compound, symmetry, case, theory, remark, result
Mg5Sc3, Cmmm, "Mn substituting for Sc (14-fold site), 1 in 12", DFT-HSE06, doubtful, total spin magnetic moment of the cell 3.82 μB
SnNaF2Cl, P21/m, "neutral Cl vacancy (VCl), cell size N_atoms = 30", DFT-PBEsol, -, total spin magnetic moment of the cell 1 μB; largest single-site spin moment (m_max) 0.100 μB
GaAl7Sb8, P3m1, "Ti substituting for Al (site 3 of 7), 1 in 21", PBE0-1/3, -, total spin magnetic moment of the cell 1 μB; largest single-site spin moment (m_max) 0.954 μB
alpha-AlNaH4, -, "neutral Na vacancy (VNa), cell size N_atoms = 60", DFT-PBEsol, -, total spin magnetic moment of the cell 0.999 μB; largest single-site spin moment (m_max) 0.052 μB
LaP2, Cc, "Sm substituting for La (SmLa) (site 2 of 4), 1 of 8 replaced", DFT-PBEsol, -, total spin magnetic moment of the cell 5.001 μB; largest single-site spin moment (m_max) 5.371 μB
Cs2Sr2AsBi, P4mm, "Ge substituting for Bi, 1 in 4", vdW-DF-cx, -, total spin magnetic moment of the cell 1 μB; largest single-site spin moment (m_max) 0.515 μB
Ni2PtMnN, P4/mmm, "Cr substituting for Mn (CrMn), 1 of 8 replaced", r2SCAN+rVV10, doubtful, total spin magnetic moment of the cell 5.045 μB
VMo3S6Se2, P-6m2, "neutral Se vacancy (Vac_{Se}), cell size N_atoms = 36", DFT-HSE06, doubtful, total spin magnetic moment of the cell 0.500 μB; largest single-site spin moment (m_max) 0.152 μB
AlBiB2O6, C2, "Cd substituting for Al (CdAl), 1 of 4 replaced", WC, -, total spin magnetic moment of the cell 1 μB; largest single-site spin moment (m_max) 0.246 μB
monoclinic IrBaO3, C2/m, "Sn substituting for Ir (SnIr) (site 2 of 4), 1 of 6 replaced", DFT-HSE06, -, total spin magnetic moment of the cell 3 μB; largest single-site spin moment (m_max) 0.544 μB
CoPb2TeO6, C2/m, "Ga substituting for Co (GaCo), 1 of 4 replaced", DFT (LDA), "doubtful: the moment doesn't fit the electron count, so bands are partly filled on this k-mesh", total spin magnetic moment of the cell 8.312 μB; largest single-site spin moment (m_max) 2.373 μB
Ga3InN2As2, R3m, "O substituting for N (ON) (next to 4 Ga), 25% O-doped", DFT (LDA), doubtful, total spin magnetic moment of the cell 0.167 μB; largest single-site spin moment (m_max) 0.089 μB
InTlRb2O4, P2/m, "neutral In vacancy (VIn), cell size N_atoms = 32", r2SCAN+rVV10, -, total spin magnetic moment of the cell 3 μB; largest single-site spin moment (m_max) 0.262 μB
Ti3HfO8, Cm, "neutral Ti vacancy (VTi) (site 1 of 3), cell size N_atoms = 36", DFT-PBEsol, -, total spin magnetic moment of the cell 4 μB; largest single-site spin moment (m_max) 0.562 μB
Bi2O2ClBr, -, "neutral Br vacancy (VBr) in a sheet, -2% in-plane biaxial strain, 24-atom supercell", MS2, "doubtful: the moment doesn't fit the electron count, so bands are partly filled on this k-mesh", total spin magnetic moment of the cell 0.778 μB; largest single-site spin moment (m_max) 0.049 μB
In2TeSe, Cm, "As substituting for Se, 1 in 9", PBEsol+D3(BJ), doubtful, total spin magnetic moment of the cell 0.016 μB; largest single-site spin moment (m_max) 0.001 μB
Na2SO3, P-3, "neutral Na vacancy (site 1 of 3), 36-atom cell", DFT-PBEsol, -, total spin magnetic moment of the cell 1 μB; largest single-site spin moment (m_max) 0.032 μB
Nb2Ca2O7, C2/m, "Bi substituting for Ca (BiCa), 1 of 6 replaced", DFT-PBEsol, -, total spin magnetic moment of the cell 1 μB
TiO2-II, -, "Re substituting for Ti (ReTi), 1 of 8 replaced", DFT-r2SCAN, -, total spin magnetic moment of the cell 3 μB; largest single-site spin moment (m_max) 1.551 μB
ilmenite-type NbLiO3, -, "Al substituting for Li (AlLi), 1 of 8 replaced", MS0, -, total spin magnetic moment of the cell 2 μB; largest single-site spin moment (m_max) 0.277 μB
isokite (MgCaPO4F), -, "neutral P vacancy (VP), cell size N_atoms = 48", DFT-PBEsol, -, total spin magnetic moment of the cell 1 μB; largest single-site spin moment (m_max) 0.358 μB
HgNiF6, R-3, "Ir substituting for Ni (IrNi), 1 of 4 replaced", DFT-PBEsol, -, total spin magnetic moment of the cell 1 μB; largest single-site spin moment (m_max) 0.634 μB
orthorhombic CrGdO3, -, "Cl substituting for O (ClO) (4-fold site), 1 of 24 replaced", DFT-r2SCAN, not the ground state, total spin magnetic moment of the cell 81 μB; largest single-site spin moment (m_max) 6.941 μB
V6Ni6O19Cl2, P1, widely separated impurity pair, AM05, doubtful, total spin magnetic moment of the cell 10 μB; largest single-site spin moment (m_max) 1.456 μB
MgSiO3 ilmenite, -, "C substituting for O (CO), 1 of 42 replaced", TASK, -, total spin magnetic moment of the cell 1.997 μB; largest single-site spin moment (m_max) 0.836 μB
GaRuSr4O8, Cmmm, "Na substituting for Sr (NaSr) (site 2 of 2), 12.5% Na-doped", vdW-DF, not the ground state, total spin magnetic moment of the cell 5 μB; largest single-site spin moment (m_max) 1.497 μB
VTa2O6, P42/mnm, "Nb substituting for vanadium (Nb_{V}), 1 of 4 replaced", r2SCAN+rVV10, not the ground state, total spin magnetic moment of the cell 8 μB; largest single-site spin moment (m_max) 2.199 μB
SnZn2SiN4, I-4, "neutral Sn vacancy (VSn), cell size N_atoms = 40", optB86b-vdW, -, total spin magnetic moment of the cell 4 μB; largest single-site spin moment (m_max) 0.497 μB
NaFeO2, Pc, "Co substituting for Fe, 1 in 8", r2SCAN+rVV10, -, total spin magnetic moment of the cell 1 μB; largest single-site spin moment (m_max) 3.681 μB
Zn2SSe, Pmm2, "neutral Zn-on-S antisite (site 1 of 3), 24-atom cell", DFT-HSE06, doubtful, total spin magnetic moment of the cell 0.250 μB; largest single-site spin moment (m_max) 0.034 μB
1T-VS2, -, "Sn substituting for vanadium (Sn_{V}), 1 of 9 replaced", rVV10, doubtful, total spin magnetic moment of the cell 0.001 μB
PbCdRb2, Cmcm, "neutral Rb vacancy (VRb), cell size N_atoms = 32", DFT-HSE06, doubtful, total spin magnetic moment of the cell 1 μB